First-principles data

A V_Ge⁰ center in gadolinium pyrogermanate [No. 12] (supercell size: 33 atoms) was studied in PBEsol, where its mean outward relaxation of the nearest neighbours around the defect equals 0.116 angstrom and its maximum host-atom displacement Δr_max equals 0.741 angstrom.